Computed values

* MoN2W (Pmm2, orthorhombic), +2% strain along [100], no Poisson relaxation: revTPSS (remark: doubtful: the average over energy may be far from the value at the Fermi level itself, and can even change the other way) D(E) averaged from about 0.2 eV below to about 0.2 eV above EF 0.541 states/eV per atom
* LaMg (Pm-3m, cubic), at the lattice parameters of LaZn: r²SCAN D(E) averaged from about 0.2 eV below to about 0.2 eV above EF 0.827 states/eV per atom, average Fermi velocity 4.757 10⁵ m/s
* CoCu2Pt (P2/m, monoclinic): PBE D(E) averaged from about 0.2 eV below to about 0.2 eV above EF 0.959 states/eV per atom, average Fermi velocity 2.837 10⁵ m/s, spin polarization near the Fermi level -56.60 %, maximum site-projected spin moment 1.706 μ_B, direction-averaged ωp 5.534 eV, direction-averaged resistivity scaling figure of merit (ρ0λ) 8.467 10⁻¹⁶ Ω m²
* Bi2Rb3 (C2/c, monoclinic): PBEsol D(E) averaged from about 0.2 eV below to about 0.2 eV above EF 0.935 states/eV per atom
* Fe4Sb2Zr3 (P-62m, hexagonal), 4.5 GPa: PBE D(E) averaged from about 0.2 eV below to about 0.2 eV above EF 0.780 states/eV per atom
* Cu2Ni (Immm, orthorhombic): r²SCAN (remark: doubtful) D(E) averaged from about 0.2 eV below to about 0.2 eV above EF 0.522 states/eV per atom
* AgCo (Pm-3m, cubic): PBE D(E) averaged from about 0.2 eV below to about 0.2 eV above EF 1.087 states/eV per atom, average Fermi velocity 3.048 10⁵ m/s, spin polarization near the Fermi level -73.52 %, maximum site-projected spin moment 1.690 μ_B
* Al2Cu (P-3m1, trigonal), (11-20) biaxial strain, ε = +3%: LDA D(E) averaged from about 0.2 eV below to about 0.2 eV above EF 0.255 states/eV per atom, average Fermi velocity 10.41 10⁵ m/s
* CsCl-type FeRh: MS2 D(E) averaged from about 0.2 eV below to about 0.2 eV above EF 0.888 states/eV per atom, average Fermi velocity 3.116 10⁵ m/s, spin polarization near the Fermi level -80.64 %, maximum site-projected spin moment 3.285 μ_B; vs lab value: ordered moment 3.17 μB (CsCl type, for Fe, ferromagnetic state above 320 K, near-equiatomic)
* PtTe4V (P2/m, monoclinic), 6 GPa: rev-vdW-DF2 D(E) averaged from about 0.2 eV below to about 0.2 eV above EF 0.551 states/eV per atom, spin polarization near the Fermi level 38.89 %, maximum site-projected spin moment 1.472 μ_B
* cubic perovskite LaNiO3, 3 GPa: LDA (remark: doubtful) D(E) averaged from about 0.2 eV below to about 0.2 eV above EF 0.288 states/eV per atom
* HfGeSi (F222): PBEsol D(E) averaged from about 0.2 eV below to about 0.2 eV above EF 0.306 states/eV per atom